Computed values

According to r²SCAN, a Ga atom (bonded to 4 O; 3.46 Å from the defect) at an O vacancy holding one H (charge -1; as H on metal; the missing O was bonded to 1 In, 1 Ga and 1 Zn; nearest metals In at 2.0 Å, Zn at 2.1 Å, Ga at 2.6 Å, Ga at 3.2 Å and Zn at 3.5 Å) in amorphous oxide with a metal composition of In:Ga:Zn = 1:2:1 (remark: such values missed their lab check; a learned potential made the glass; metals trap two of the electrons, and in HSE06 such forms are almost never as stable as charge +1; includes a lasting rearrangement of the glass) has a ⁷¹Ga NMR quadrupolar coupling parameter C_Q of 18.8 MHz and a ηQ of 0.62.
At the LAK on r2SCAN geometries level, a Ga atom (bonded to 4 O; 3.90 Å from the defect) at an O vacancy holding one H (charge +1; as H on metal; the missing O was bonded to 1 In and 2 Ga; nearest metals Ga at 1.8 Å, Ga at 1.8 Å, In at 2.2 Å, Zn at 3.4 Å and In at 3.4 Å) in low-density a-InGaZnO4 (ρ = 5.53 g/cm³) (remark: such values missed their lab check; a learned potential made the glass) shows a ⁷¹Ga NMR quadrupolar coupling parameter C_Q of 16.2 MHz.
At the LAK on r2SCAN geometries level, a Ga atom (bonded to 4 O; 3.41 Å from the defect) at an O vacancy holding one H (charge -1; as H on metal; the missing O was bonded to 2 In and 2 Ga; nearest metals Ga at 1.9 Å, Ga at 2.4 Å, In at 2.5 Å, In at 2.6 Å and In at 2.7 Å) in amorphous In-Ga-O with In:Ga = 1:2 (remark: such values missed their lab check; a learned potential made the glass; metals trap two of the electrons, and in HSE06 such forms are almost never as stable as charge +1) shows a ⁷¹Ga NMR quadrupolar coupling parameter C_Q of -11.4 MHz.
At the r²SCAN level, a Ga atom (bonded to 4 O; 3.35 Å from the defect) at an O vacancy holding one H (charge -1; as H on metal; the missing O was bonded to 1 In, 1 Ga and 2 Zn; nearest metals Zn at 1.9 Å, Ga at 1.9 Å, Zn at 2.4 Å, In at 3.2 Å and Ga at 3.4 Å) in amorphous oxide with a metal composition of In:Ga:Zn = 3:1:2 (remark: such values missed their lab check; a learned potential made the glass; it may ionize in a larger cell; metals trap two of the electrons, and in HSE06 such forms are almost never as stable as charge +1) shows a ⁷¹Ga NMR quadrupolar coupling parameter C_Q of -14.6 MHz and a ηQ of 0.20.
According to r²SCAN, a Ga atom (with a share of the trapped electrons; neighbours O at 1.86, 1.88 and 1.94 Å; nearest metal In at 2.66 Å; 1.47 Å from the defect) at an O vacancy (charge 0; the missing O was bonded to 3 In and 1 Ga; nearest metals Ga at 1.5 Å, In at 1.8 Å, In at 2.4 Å, In at 3.3 Å and Ga at 3.3 Å) in amorphous In-Ga oxide (In:Ga = 3:1) (remark: such values missed their lab check; a learned potential made the glass) has a ⁷¹Ga NMR quadrupolar coupling parameter C_Q of -17.1 MHz and a ηQ of 0.84.
At the LAK on r2SCAN geometries level, a Ga atom (neighbours O at 1.83, 1.85 and 1.89 Å; H at 1.57 Å; nearest metal Ga at 3.00 Å; 1.57 Å from the defect) at an O vacancy holding one H (charge +1; as H on metal; the missing O was bonded to 2 Ga and 2 Zn; nearest metals Ga at 1.8 Å, Zn at 2.1 Å, Ga at 2.4 Å, Zn at 2.6 Å and Ga at 3.4 Å) in amorphous Ga-Zn oxide (Ga:Zn = 2:1) (remark: such values missed their lab check; a learned potential made the glass; the sign means little, as η is near 1) shows a ⁷¹Ga NMR quadrupolar coupling parameter C_Q of -21.0 MHz and a ηQ of 0.97.
According to r²SCAN, a Ga atom (bonded to 4 O and 1 H; to 5 O without the defect; 1.87 Å from the defect) at an O vacancy holding one H (charge +1; as H on metal; the missing O was bonded to 3 Ga; nearest metals Ga at 1.9 Å, Ga at 2.1 Å, Ga at 2.3 Å, In at 3.0 Å and Ga at 3.4 Å) in amorphous In-Ga-O with In:Ga = 1:5 (remark: such values missed their lab check; a learned potential made the glass) has a ⁷¹Ga NMR quadrupolar coupling parameter C_Q of -28.2 MHz and a ηQ of 0.33.
According to HSE06 on r2SCAN geometries, a Ga atom (with a share of the trapped electrons; neighbours O at 1.91, 1.94, 1.96 and 2.17 Å; nearest metal Ga at 2.96 Å; 1.65 Å from the defect) at an O vacancy (charge 0; the missing O was bonded to 3 Ga; nearest metals Ga at 1.5 Å, Ga at 1.7 Å, Ga at 2.3 Å, Ga at 3.1 Å and Zn at 3.1 Å) in amorphous oxide with a metal composition of In:Ga:Zn = 1:4:1 (remark: such values missed their lab check; a learned potential made the glass) has a ⁷¹Ga NMR quadrupolar coupling parameter C_Q of -10.4 MHz and a ηQ of 0.29.
At the r²SCAN level, a Ga atom (bonded to 4 O at 1.82 to 1.90 Å) in amorphous Ga-Zn oxide (Ga:Zn = 1:2) (defect-free, quenched sample 1) (remark: such values missed their lab check; a learned potential made the glass) shows a ⁷¹Ga NMR quadrupolar coupling parameter C_Q of -10.1 MHz and a ηQ of 0.73.
According to HSE06 on r2SCAN geometries, a Ga atom (bonded to 5 O; 3.74 Å from the defect) at interstitial H (charge -1; as H on metal; nearest metals Zn at 1.5 Å, In at 2.0 Å, In at 3.3 Å, Zn at 3.6 Å and In at 3.7 Å) in amorphous In-Ga-Zn oxide (In:Ga:Zn = 1:1:2) (remark: such values missed their lab check; a learned potential made the glass; usually not the lowest form at this charge; includes a lasting rearrangement of the glass) has a ⁷¹Ga NMR quadrupolar coupling parameter C_Q of -21.8 MHz.
At the LAK on r2SCAN geometries level, a Ga atom (bonded to 5 O; 2.62 Å from the defect) at an O vacancy holding two H (charge +2; as one H on metal and a hydroxyl; the missing O was bonded to 2 Ga and 1 Zn; nearest metals Ga at 1.8 Å, Ga at 1.9 Å, Zn at 2.1 Å, Ga at 2.5 Å and Ga at 3.7 Å) in amorphous oxide with a metal composition of In:Ga:Zn = 2:1:1 (remark: such values missed their lab check; a learned potential made the glass) shows a ⁷¹Ga NMR quadrupolar coupling parameter C_Q of 6.6 MHz.
According to LAK on r2SCAN geometries, a Ga atom (bonded to 4 O; 3.85 Å from the defect) at an O vacancy holding two H (charge +2; as one H on metal and a hydroxyl; the missing O was bonded to 1 Ga and 3 Zn; nearest metals Ga at 1.8 Å, Zn at 2.1 Å, Zn at 2.3 Å, Zn at 2.8 Å and Zn at 3.3 Å) in amorphous oxide with a metal composition of In:Ga:Zn = 1:3:6 (remark: such values missed their lab check; a learned potential made the glass; the structure isn't a minimum in HSE06) has a ⁷¹Ga NMR quadrupolar coupling parameter C_Q of 16.7 MHz.
According to HSE06 on r2SCAN geometries, a Ga atom (bonded to 4 O at 1.81 to 1.87 Å) (the higher in coupling of 2 such) in amorphous oxide with a metal composition of In:Ga:Zn = 1:3:2 (undefected host, quenched structure no. 4) (remark: such values missed their lab check; a learned potential made the glass) has a ⁷¹Ga NMR quadrupolar coupling parameter C_Q of 20.1 MHz.
At the r²SCAN level, a Ga atom (bonded to 4 O at 1.81 to 1.94 Å) in amorphous oxide with a metal composition of In:Ga:Zn = 3:2:1 (undefected host, quenched structure no. 1) (remark: such values missed their lab check; a learned potential made the glass) shows a ⁷¹Ga NMR quadrupolar coupling parameter C_Q of -22.6 MHz and a ηQ of 0.34.
At the r²SCAN level, a Ga atom (bonded to 4 O at 1.82 to 1.90 Å) (the higher in coupling of 2 such) in amorphous In-Ga-Zn oxide (In:Ga:Zn = 4:2:3) (defect-free, quenched sample 5) (remark: such values missed their lab check; a learned potential made the glass) shows a ⁷¹Ga NMR quadrupolar coupling parameter C_Q of 16.3 MHz and a ηQ of 0.55.
According to HSE06 on r2SCAN geometries, a Ga atom (bonded to 5 O; 3.79 Å from the defect) at an O vacancy (charge 0; the missing O was bonded to 1 In and 2 Ga; nearest metals Ga at 1.6 Å, In at 1.6 Å, Ga at 2.7 Å, Ga at 3.0 Å and In at 3.2 Å) in amorphous In-Ga-O with In:Ga = 1:1 (remark: such values missed their lab check; a learned potential made the glass) has a ⁷¹Ga NMR quadrupolar coupling parameter C_Q of -14.8 MHz.